| Formula | Symmetry | System | Functional | Volume [Å³/atom] |
|---|---|---|---|---|
| cubic TiRhIrIn | F-43m, cubic | - | DFT-PBEsol | 15.4 |
| AuLiCuPSe4 | I-4 | +1.5% uniaxial strain along [001] | PET-MAD-S 1.6 (machine-learned potential) | 22.3 |
| tetragonal Mg4PdAl | I422, tetragonal | - | BLYP+SOC | 20.4 |
| tetragonal Pb2BiNbO6 | P4/mmm, tetragonal | - | BEEF-vdW | 15.8 |